{"formula": "NiPSr", "sg": "P-6m2", "xc": "HSE", "density of states within about 0.2 eV of the Fermi level [states/eV per atom]": 0.354, "mean Fermi velocity [10⁵ m/s]": 6.575}
{"formula": "Sc4RhIn", "sg": "P4/mmm", "xc": "r²SCAN+D3(BJ)", "density of states within about 0.2 eV of the Fermi level [states/eV per atom]": 0.469, "spin polarisation near the Fermi level [%]": 4.86, "largest spin moment on one atom [μB]": 0.566}
{"formula": "AgAuInMg", "sg": "F-43m", "xc": "MS-B86bl", "density of states within about 0.2 eV of the Fermi level [states/eV per atom]": 0.225, "mean Fermi velocity [10⁵ m/s]": 13.40}
{"formula": "BaIn2", "sg": "Imma", "case": "-1.5% biaxial strain in the (001) plane", "xc": "HSE", "density of states within about 0.2 eV of the Fermi level [states/eV per atom]": 0.168, "energy relative to the unstrained cell [meV/atom]": 3.020, "mean in-plane stress, positive in tension [GPa]": -1.029}
{"formula": "Fe3PtNi2", "sg": "Cmmm", "xc": "DFT-LDA", "density of states within about 0.2 eV of the Fermi level [states/eV per atom]": 0.777, "spin polarisation near the Fermi level [%]": -19.29, "largest spin moment on one atom [μB]": 2.549}
{"formula": "Ge2Pd3Ru3Si", "sg": "P-6", "xc": "rev-vdW-DF2", "density of states within about 0.2 eV of the Fermi level [states/eV per atom]": 0.985}
{"formula": "CoGaIrSc", "sg": "F-43m", "xc": "HSE", "density of states within about 0.2 eV of the Fermi level [states/eV per atom]": 0.088, "shear modulus (Hill average) [GPa]": 110.4, "Young's modulus (Hill average) [GPa]": 276.7, "elastic constant C11 [GPa]": 310.0, "elastic constant C12 [GPa]": 125.7, "elastic constant C44 [GPa]": 124.5}
{"formula": "Fe3VZr2", "sg": "R-3m", "case": "at 12 GPa", "xc": "GGA-PBEsol", "density of states within about 0.2 eV of the Fermi level [states/eV per atom]": 0.944, "spin polarisation near the Fermi level [%]": -21.40, "largest spin moment on one atom [μB]": 0.660}
{"formula": "Ni2PtRu3", "sg": "P3m1", "xc": "GGA-PBEsol", "density of states within about 0.2 eV of the Fermi level [states/eV per atom]": 1.300, "spin polarisation near the Fermi level [%]": -39.27, "shear modulus (Hill average) [GPa]": 124.4, "Young's modulus (Hill average) [GPa]": 325.5, "elastic constant C11 [GPa]": 499.6, "elastic constant C12 [GPa]": 193.5}
{"formula": "Al5PtTi", "sg": "P4/mmm", "xc": "GGA-PBEsol", "density of states within about 0.2 eV of the Fermi level [states/eV per atom]": 0.496, "shear modulus (Hill average) [GPa]": 57.57, "Young's modulus (Hill average) [GPa]": 149.0, "elastic constant C11 [GPa]": 219.1, "elastic constant C12 [GPa]": 48.32, "elastic constant C13 [GPa]": 90.20}
{"formula": "VPd", "sg": "Pmma", "case": "+1.5% uniaxial strain along [100]", "xc": "rev-vdW-DF2", "density of states within about 0.2 eV of the Fermi level [states/eV per atom]": 1.287, "mean Fermi velocity [10⁵ m/s]": 2.698, "energy relative to the unstrained cell [meV/atom]": 2.936, "uniaxial stress, positive in tension [GPa]": 3.827}
{"formula": "InNTiY2", "sg": "P4/mmm", "case": "on the lattice of Y2HfInN", "xc": "r²SCAN+SOC", "density of states within about 0.2 eV of the Fermi level [states/eV per atom]": 0.406, "largest spin moment on one atom [μB]": 1.203, "largest orbital moment on one atom, in size [μB]": 0.025}